Formula; Symmetry; Theory; Result
Sc6PtSn2; P-62m, No. 189; r²SCAN; Fermi-level DOS including spin-orbit effects 0.73 per eV per atom
CaSc4Au5; P4/mmm, No. 123; r²SCAN; ρλ product along the least favorable axis 21.2 ×10⁻¹⁶ Ω m²
LiCu3TiSe4; P-43m, No. 215; r2SCAN shifted to the HSE06 gap; "long-wavelength refractive index 2.63; high-frequency dielectric constant 6.93; refractive index at 589 nm 2.95; direct optical absorption onset E_onset at 1 μm⁻¹ 2.68 eV; computed excess of the optical onset over the energy gap 0.47 eV; direct optical absorption onset E_onset at 10 μm⁻¹ 2.81 eV"
Eu2O2(CN2); P-3m1, No. 164; r²SCAN; "principal EFG component V_zz at the N site 1.47 ×10²¹ V/m²; electric field gradient asymmetry η at the nitrogen nucleus 0.00; magnitude of e²qQ/h at the N site 0.728 MHz; max. NQR freq. (N) 0.546 MHz"
AgAuTa2S4; P-3m1, No. 164; r²SCAN; "mean Bader basin volume V_Bader of Ag 22.3 Å^3; mean Bader basin volume V_Bader of Au 23.1 Å^3; mean Bader basin volume V_Bader of Ta 13.2 Å^3; mean Bader basin volume V_Bader of S 19.5 Å^3"
Na2CuSe2; Cmc21, No. 36; r²SCAN; "reflectance at 450 nm 6 %; reflectance at 550 nm 10 %; reflectance at 633 nm 15 %; reflectance at 650 nm 16 %"
Ni6SiSe2; I4mm, No. 107; r²SCAN; "mean Bader basin volume V_Bader of Ni 10.7 Å^3; mean Bader basin volume V_Bader of Si 10.9 Å^3; mean Bader basin volume V_Bader of Se 20.0 Å^3"
Ba2Sr2P2O; I4/mmm, No. 139; r2SCAN+rVV10; "hole effective mass in the ab plane 0.30 m_e; m_h* along c 1.8 m_e"
Ga27As25N2; P1, No. 1; r2SCAN shifted to the HSE06 gap; "n (λ = 589 nm, E at 23° to c) 3.62; refractive index at 589 nm in a direction 28° from the a axis 3.72; n (λ = 589 nm, E at 40° to b) 3.83"
Co3Al3Si; R-3m, No. 166; r²SCAN; "absorptive part of the interband relative permittivity at 0.5 eV 32; absorptive part of the interband relative permittivity at 0.75 eV 23; absorptive part of the interband relative permittivity at 1 eV 14; absorptive part of the interband relative permittivity at 1.25 eV 15; absorptive part of the interband relative permittivity at 1.5 eV 14; absorptive part of the interband relative permittivity at 2 eV 11"
CaMgSnAs2; Cmc21; r2SCAN+rVV10; "principal EFG component V_zz at the Ca site 1.93 ×10²¹ V/m²; electric field gradient asymmetry η at the calcium nucleus 0.04; magnitude of e²qQ/h at the Ca site 1.91 MHz; max. NQR freq. (Ca) 0.409 MHz; principal EFG component V_zz at the Mg site 0.24 ×10²¹ V/m²; electric field gradient asymmetry η at the magnesium nucleus 0.99"
CeVBr6; C2/m, No. 12; r2SCAN+U+rVV10 shifted to the HSE06 gap; "n (λ = 589 nm, E at 54° to c) 0.69; refractive index at 589 nm in a direction 35° from the a axis 2.17; b-axis refractive index at 589 nm 2.12"